Calculated properties

crystal; case; functional; remark; stable charge with the Fermi level at the VBM of GaN [e]; stable charge with the Fermi level at the CBM of GaN [e]
near-interface V_N–H defect in the SiO2/GaN(1-100) stack; 0.5 Å into the GaN from interface 1; r2SCAN meta-GGA; "one site in one model; shallow levels aren't counted; the passivant doesn't stay bonded at the defect; includes a wider rearrangement of the stack; its depth differs with its charge"; 4; 0.00
Fe on Ga's site with added H near the interface of Si3N4 on the polar faces of GaN; 3.2 Å into the GaN from interface 1, the Ga face, (0001), of GaN against Si3N4; r2SCAN meta-GGA; "one site in one model; shallow levels aren't counted; its depth differs with its charge"; 1; 0.00
H-decorated V_Ga near the interface of Al0.25Ga0.75N grown pseudomorphically on GaN(0001); 4.2 Å into the Al0.25Ga0.75N from interface 1, the Ga face, (0001), of GaN against Al0.25Ga0.75N; HSE06 hybrid DFT; "one site in one model; shallow levels aren't counted; the defect moves or rebonds away from this site; a broken-symmetry spin state"; 4; -2
an N vacancy with added 2 H near the interface of Al2O3 on GaN(0001); 1.5 Å into the GaN from interface 1, the Ga face, (0001), of GaN against Al2O3; r2SCAN meta-GGA; "one site in one model; shallow levels aren't counted; the passivant doesn't stay bonded at the defect; the defect moves or rebonds away from this site; includes a wider rearrangement of the stack; its depth differs with its charge"; 5; -1
an O vacancy near the interface of Al2SiO5 on GaN(0001); 2.6 Å into the amorphous Al2SiO5 from interface 1, the Ga face, (0001), of GaN against Al2SiO5, at a site bonded to 2 Si; TASK; "one site in one model; shallow levels aren't counted; a nearby site is lower; a lower state of another sort isn't counted; includes a wider rearrangement of the stack; a lower structure may be missing"; 2; 0.00
a Ga dangling bond (backed by three N) with Si in place of the Ga near the interface of HfO2 on GaN(0001); 0.7 Å into the GaN from interface 1, the Ga face, (0001), of GaN against HfO2; TASK; "one site in one model; shallow levels aren't counted"; 2; 0.00